Simulation summary

compound & system & functional & remark & result \\
\hline
the reaction MoCpN(CO)2* → MoCpN(CO)* + CO* on Mo(110) & - & rev-vdW-DF2 & this method puts whole depositions too far uphill & Δ_rE for separately adsorbed species 0.58 eV \\
Ru(10-10) (clean surface) & reaction MoO2Cl2 → MoOCl2* + O*, 0.92 nm² supercell & optB88-vdW//r2SCAN+rVV10 & not checked against measurements; its electronic state is in doubt; r2SCAN+rVV10's magnetism here may be an artefact & reaction energy before product desorption, relative to the separated reactants, with the surface annealed -3.83 eV \\